First-principles data

GeIrS4 in C2/m was studied in r2SCAN+rVV10, where its imaginary part of the interband dielectric function at 0.5 eV equals 18, its imaginary part of the interband dielectric function at 0.75 eV equals 10, its imaginary part of the interband dielectric function at 1 eV equals 6.5, its imaginary part of the interband dielectric function at 1.25 eV equals 3.1, its imaginary part of the interband dielectric function at 1.5 eV equals 1.7 and its imaginary part of the interband dielectric function at 2 eV equals 1.3. Within DFT-r2SCAN, LaCu2InGe in P4/nmm is found to have a Cu–Ge nearest-neighbor distance of 2.39 Å, a Cu–In nearest-neighbor distance of 2.69 Å and a La–Cu nearest-neighbor distance of 3.20 Å. Within r2SCAN+rVV10, AuI7Pb2 in P-1, #2 is found to have a density of states effective mass for electrons of 2.5 mₑ, a CB effective density of states at 300 K of 1e+20 cm⁻³, a gap to the next-higher conduction band of 1.77 eV, a m_h* of 1.3 mₑ, an effective hole mass for density of states calculations of 2.6 mₑ and an effective density of states at the valence band edge at 300 K of 1e+20 cm⁻³. La3Pd in Cmcm, #63 was studied in DFT-r2SCAN, where its magnetic moment per atom equals 0.03 μB per atom. Within DFT-r2SCAN, DyIrSi in Pnma, #62 is found to have a bulk modulus B_0 of 155 GPa. Within DFT-r2SCAN, MnNa3Rh3S8 in R-3m, #166 is found to have a calculated smallest valence-to-conduction band separation at the same k-point of 0.75 eV. MoMnAs2 in Pmn21 was studied in DFT-r2SCAN, where its bulk modulus B_0 equals 119 GPa. Au4Cu3Ga in Pmma, #51 was studied in DFT-r2SCAN, where its Cu-3d N(E_F) per eV per Cu atom equals 0.098, its Au-5d N(E_F) per eV per Au atom equals 0.088, its Ga-4s N(E_F) per eV per Ga atom equals 0.13 and its Ga-4p N(E_F) per eV per Ga atom equals 0.40. Within DFT-r2SCAN, BaGa2Rh2 in Fddd, #70 is found to have a −ε_1/ε_2 at 633 nm of 0.02, an absorptance averaged over the solar spectrum in the opaque limit of 47 %, a T_vis of a 10 nm film of 29 %, a hyperbolic bandwidth of 0.00 eV and an avg. Im ε_inter for λ from 800 to 2500 nm of 33. Within DFT-r2SCAN, Am in P63/mmc, #194 is found to have a plasma energy of 2.41 eV, an RMS Fermi velocity of 2.74 ×10⁵ m/s, a ρλ of 24.6 ×10⁻¹⁶ Ω m², a lowest Drude plasma frequency of 2.29 eV, a maximum plasma frequency of 2.64 eV and a ρ × λ (best axis) of 23.4 ×10⁻¹⁶ Ω m². Within DFT-HSE06, C7H6N2O2S in Pna21, #33 is found to have a calculated bandgap of 2.43 eV. Within DFT-r2SCAN, Ga4NiRh2Sr in R-3m, #166 is found to have an electric field gradient V_zz at Sr of 0.17 ×10²¹ V/m², an EFG asymmetry parameter η at the Sr site of 0.00, a Sr NQCC (absolute value) of 1.22 MHz and a highest ν_NQR(Sr) of 0.204 MHz. AlTa2Zn3 in P63/mmc, #194 was studied in DFT-r2SCAN, where its shortest Zn–Zn bond length equals 2.41 Å, its Zn–Al nearest-neighbor distance equals 2.53 Å and its Ta–Zn nearest-neighbor distance equals 2.92 Å. Within DFT-r2SCAN, CCoMoSi2Y2 in Cm, #8 is found to have an E_f of -0.63 eV atom⁻¹. Al2P4S13 in P-1, #2 was studied in DFT-r2SCAN, where its r2SCAN E_g w/o SOC equals 2.68 eV. Within DFT-r2SCAN, Hf2Ni9Sc in P4/mmm, #123 is found to have an electron occupation of the 3d subshell per scandium atom of 2.1, a centroid of the occupied Sc 3d PDOS (E_F = 0) of -2.46 eV, an electron occupation of the 5d subshell per hafnium atom of 3.3, a centroid of the occupied Hf 5d PDOS (E_F = 0) of -3.13 eV, an electron occupation of the 3d subshell per nickel atom of 8.9 and a centroid of the occupied Ni 3d PDOS (E_F = 0) of -1.84 eV.